Computed values

crystal	symmetry	functional	density [g/cm³]	energy above competing phases [meV/atom]	cohesive energy [eV/atom]
Au2GaAlO4	P-3m1	r²SCAN	9.93	13	4.75
MgZnO2	I41/amd	r²SCAN	5.31	46	4.47